crystal	symmetry	theory	magnetic moment per atom [μB/atom]
Ti2MoAu	Fm-3m	r²SCAN	0.0